GeSeS₃ (C2/c) by r2SCAN+rVV10 → formation energy -0.2 eV/atom
calcium selenate (Imma) by DFT-r2SCAN → formation energy -1.8 eV/atom; vs measured: CaSeO4 (phase not stated): formation enthalpy = -265.25 kcal/mol (298 K)